Simulation summary

Compound & Space group & System & Functional & Remark & Result \\
\hline
Mg₂LuAu₂Ga₂ & R-3m, #166 & - & MS2 & - & calculated VBM–CBM gap 0.0 eV \\
Ta₂GaC & R-3m, #166 & - & DFT (PBEsol) & - & Debye characteristic temperature from elastic data 325.4 K \\
Fr2AgCl6 & Fm-3m & at 6 GPa & hybrid DFT (HSE06) & - & calculated VBM–CBM gap 0.0 eV \\
NbMoB2 & Amm2 & - & AM05 & - & calculated VBM–CBM gap 0.0 eV \\
LaCN₂Cl & P2₁/m, #11 & under biaxial strain of -3.6% in the (001) plane, other dimensions fixed & DFT (PBEsol) & - & electron band mass 1.24 m_0 \\
SnGe₁₁Si₂ & R3m, #160 & P = 4 GPa & evGW0@r2SCAN & doubtful & calculated VBM–CBM gap 0.5 eV \\
Mg₅BeNiSe₈ & Immm, #71 & - & PBE0 & - & volume per atom 20 Å³ per atom \\
ScPd₆Si₂ & P-62m, #189 & - & DFT (PBEsol) & - & K_0 172 GPa \\